NaFeSnO4 [Pnma], temperature: 300 by Boltzmann equation in r2SCAN+U (remark: without scattering by spins) => r2SCAN+U BTE lattice thermal conductivity κ_lat at 300 K, averaged over x, y and z 6.64 W/(m K), smallest principal value of the r2SCAN+U lattice thermal conductivity tensor at 300 K 3.57 W/(m K), maximum-to-minimum directional phonon thermal conductivity ratio at 300 K from r²SCAN+U 3.22
spinel ZnCr2O4, temperature: 300, grain: 50 by Boltzmann equation in r2SCAN+U (remark: without scattering by spins) => r2SCAN+U BTE lattice thermal conductivity κ_lat at 300 K, averaged over x, y and z 46.10 W/(m K), minimum over directions of the lattice thermal conductivity κl at 300 K from Boltzmann transport using r2SCAN with a Hubbard U correction 46.10 W/(m K), lattice thermal conductivity anisotropy κ_max/κ_min at 300 K (r2SCAN+U, BTE) 1.00, average lattice thermal conductivity at 300 K for a grain size of 50 nm (r2SCAN+U) 13.0 W/(m K)
orthorhombic NiSO4 [Cmcm], temperature: 300 by Boltzmann equation in r2SCAN+U (remark: without scattering by spins) => r2SCAN+U BTE lattice thermal conductivity κ_lat at 300 K, averaged over x, y and z 10.69 W/(m K), minimum over directions of the lattice thermal conductivity κl at 300 K from Boltzmann transport using r2SCAN with a Hubbard U correction 9.42 W/(m K), lattice thermal conductivity anisotropy κ_max/κ_min at 300 K (r2SCAN+U, BTE) 1.39
Mg2MnF6 [P42/mnm], temperature: 300 by Boltzmann equation in r2SCAN+U (remark: without scattering by spins) => r2SCAN+U BTE lattice thermal conductivity κ_lat at 300 K, averaged over x, y and z 8.96 W/(m K), smallest principal value of the r2SCAN+U lattice thermal conductivity tensor at 300 K 8.41 W/(m K), maximum-to-minimum directional phonon thermal conductivity ratio at 300 K from r²SCAN+U 1.2
double perovskite La2MgMnO6, temperature: 300, grain: 50 by Boltzmann equation in r2SCAN+U (remark: without scattering by spins) => r2SCAN+U BTE lattice thermal conductivity κ_lat at 300 K, averaged over x, y and z 3.81 W/(m K), minimum over directions of the lattice thermal conductivity κl at 300 K from Boltzmann transport using r2SCAN with a Hubbard U correction 2.92 W/(m K), lattice thermal conductivity anisotropy κ_max/κ_min at 300 K (r2SCAN+U, BTE) 1.49, average lattice thermal conductivity at 300 K for a grain size of 50 nm (r2SCAN+U) 2.6 W/(m K)
monoclinic Cu3MgFe2O8 [C2/m], temperature: 300, grain: 20 by Boltzmann equation in r2SCAN+U (remark: without scattering by electrons or spins) => r2SCAN+U BTE lattice thermal conductivity κ_lat at 300 K, averaged over x, y and z 16.38 W/(m K), minimum over directions of the lattice thermal conductivity κl at 300 K from Boltzmann transport using r2SCAN with a Hubbard U correction 13.59 W/(m K), lattice thermal conductivity anisotropy κ_max/κ_min at 300 K (r2SCAN+U, BTE) 1.32, average lattice thermal conductivity at 300 K for a grain size of 20 nm (r2SCAN+U) 5.17 W/(m K)
CaCu2V2O8 [P-1], temperature: 300 by Boltzmann equation in r2SCAN+U (remark: without scattering by spins) => r2SCAN+U BTE lattice thermal conductivity κ_lat at 300 K, averaged over x, y and z 1.90 W/(m K), smallest principal value of the r2SCAN+U lattice thermal conductivity tensor at 300 K 1.52 W/(m K), maximum-to-minimum directional phonon thermal conductivity ratio at 300 K from r²SCAN+U 1.56
monoclinic CuTi2O5 [C2/c], temperature: 300, grain: 1 by Boltzmann equation in r2SCAN+U (remark: without scattering by spins) => r2SCAN+U BTE lattice thermal conductivity κ_lat at 300 K, averaged over x, y and z 5.44 W/(m K), minimum over directions of the lattice thermal conductivity κl at 300 K from Boltzmann transport using r2SCAN with a Hubbard U correction 4.76 W/(m K), lattice thermal conductivity anisotropy κ_max/κ_min at 300 K (r2SCAN+U, BTE) 1.41, mean phonon thermal conductivity κph at 300 K and 1 nm grain size from the Boltzmann transport equation with r2SCAN+U force constants 1.69 W/(m K)
tetragonal LiNiVO4 [P4122], temperature: 300 by Boltzmann equation in r2SCAN+U (remark: without scattering by spins) => r2SCAN+U BTE lattice thermal conductivity κ_lat at 300 K, averaged over x, y and z 6.12 W/(m K), smallest principal value of the r2SCAN+U lattice thermal conductivity tensor at 300 K 6.04 W/(m K), lattice thermal conductivity anisotropy κ_max/κ_min at 300 K (r2SCAN+U, BTE) 1.04
hexagonal BaNiO3 [P63cm], temperature: 300 by Boltzmann equation in r2SCAN+U => r2SCAN+U BTE lattice thermal conductivity κ_lat at 300 K, averaged over x, y and z 14.53 W/(m K), minimum over directions of the lattice thermal conductivity κl at 300 K from Boltzmann transport using r2SCAN with a Hubbard U correction 2.68 W/(m K), lattice thermal conductivity anisotropy κ_max/κ_min at 300 K (r2SCAN+U, BTE) 14.25, average frequency-normalised phonon broadening at 300 K from r2SCAN+U Boltzmann transport calculations 1.43 %, wave-like tunneling fraction of the lattice thermal conductivity at 300 K from the Boltzmann transport equation with r2SCAN+U 5.33 %
monoclinic MnWO4 [P2/c], temperature: 300 by Boltzmann equation in r2SCAN+U (remark: without scattering by spins) => r2SCAN+U BTE lattice thermal conductivity κ_lat at 300 K, averaged over x, y and z 5.43 W/(m K), smallest principal value of the r2SCAN+U lattice thermal conductivity tensor at 300 K 3.60 W/(m K), maximum-to-minimum directional phonon thermal conductivity ratio at 300 K from r²SCAN+U 2.13
triclinic Na2Mn3O7 [P-1] by Boltzmann equation in r2SCAN+U (remark: without scattering by spins) => r2SCAN+U BTE lattice thermal conductivity κ_lat at 300 K, averaged over x, y and z 7.92 W/(m K)
trigonal CoPtAsO6 [P312], temperature: 300 by Boltzmann equation in r2SCAN+U => r2SCAN+U BTE lattice thermal conductivity κ_lat at 300 K, averaged over x, y and z 26.07 W/(m K), smallest principal value of the r2SCAN+U lattice thermal conductivity tensor at 300 K 26.07 W/(m K), maximum-to-minimum directional phonon thermal conductivity ratio at 300 K from r²SCAN+U 1, mean relative phonon linewidth at 300 K (r2SCAN+U) 0.9 %, wave-like tunneling fraction of the lattice thermal conductivity at 300 K from the Boltzmann transport equation with r2SCAN+U 0.84 %
Ag2CuMnO4 [C2/m], temperature: 300, grain: 20 by Boltzmann equation in r2SCAN+U (remark: without scattering by spins) => r2SCAN+U BTE lattice thermal conductivity κ_lat at 300 K, averaged over x, y and z 17.12 W/(m K), minimum over directions of the lattice thermal conductivity κl at 300 K from Boltzmann transport using r2SCAN with a Hubbard U correction 8.09 W/(m K), lattice thermal conductivity anisotropy κ_max/κ_min at 300 K (r2SCAN+U, BTE) 2.86, average lattice thermal conductivity at 300 K for a grain size of 20 nm (r2SCAN+U) 6.73 W/(m K)
rhombohedral MgNiGe2O6 [R3], temperature: 300, grain: 50 by Boltzmann equation in r2SCAN+U (remark: without scattering by spins) => r2SCAN+U BTE lattice thermal conductivity κ_lat at 300 K, averaged over x, y and z 16.50 W/(m K), minimum over directions of the lattice thermal conductivity κl at 300 K from Boltzmann transport using r2SCAN with a Hubbard U correction 14.99 W/(m K), lattice thermal conductivity anisotropy κ_max/κ_min at 300 K (r2SCAN+U, BTE) 1.15, average lattice thermal conductivity at 300 K for a grain size of 50 nm (r2SCAN+U) 6.9 W/(m K)
monoclinic CrP2O7 [P21/c], temperature: 300 by Boltzmann equation in r2SCAN+U (remark: without scattering by spins) => r2SCAN+U BTE lattice thermal conductivity κ_lat at 300 K, averaged over x, y and z 4.16 W/(m K)